{"formula": "ordered GeS0.25Se0.75", "sg": "Pm", "xc": "LDA", "me* [m_0]": 0.23}
{"formula": "ordered Rb0.5K0.5NbO3", "sg": "P4/mmm", "case": "+1.6% uniaxial deformation along [001]", "xc": "TPSS", "me* [m_0]": 0.39}
{"formula": "moschelite (HgI)", "sg": "I4/mmm", "xc": "vdW-DF-cx", "me* [m_0]": 0.19}
{"formula": "lithium metatitanate", "sg": "C2/c", "case": "biaxially strained by -2.4% in the (001) plane", "xc": "optB88-vdW", "me* [m_0]": 1.01}
{"formula": "SrPbZrHfO6", "sg": "I-4", "xc": "GGA-PBEsol", "remark": "doubtful", "me* [m_0]": 0.48}
{"formula": "scandium tantalate", "sg": "Cmc21", "xc": "GGA-PBEsol", "remark": "doubtful", "me* [m_0]": 2.02}
{"formula": "scandium bismuth aluminum oxide (ScBiAl2O6)", "sg": "R3", "case": "+0.8% uniaxial deformation along [0001]", "xc": "GGA-PBE", "me* [m_0]": 0.66}
{"formula": "rubidium lanthanum tin oxide (RbLaSn2O6)", "sg": "P4/mmm", "xc": "r2SCAN+D3(BJ)", "me* [m_0]": 0.23}
{"formula": "Ga2AlPAs2", "sg": "I-4m2", "case": "-1.2% biaxial strain in the (100) plane", "xc": "r2SCAN+D3(BJ)", "me* [m_0]": 0.37}
{"formula": "AlBNP", "sg": "P3m1", "case": "biaxially strained by -3% in the (0001) plane", "xc": "GGA-PBE", "me* [m_0]": 0.42}
{"formula": "ordered Zr0.5Hf0.5O2", "sg": "I-4m2", "xc": "GGA-PBEsol", "me* [m_0]": 0.63}
{"formula": "InAl3N4", "sg": "P3m1", "case": "at 5 GPa", "xc": "GGA-PBEsol", "me* [m_0]": 0.28}
{"formula": "ZnGeCl6", "sg": "R-3", "case": "on the lattice of ZnSnCl6", "xc": "r2SCAN+D3(BJ)", "me* [m_0]": 0.61}
{"formula": "ordered Sc0.25Al0.75N", "sg": "Cm", "xc": "SCAN", "me* [m_0]": 0.32}
{"formula": "InGa5N6", "sg": "Cm", "case": "+3% uniaxial strain along [100]", "xc": "GLLB-SC", "me* [m_0]": 0.16}
{"formula": "scandium gallium oxide (ScGa3O6)", "sg": "Cm", "case": "biaxially strained by +1% in the (001) plane", "xc": "mBJ", "me* [m_0]": 0.41}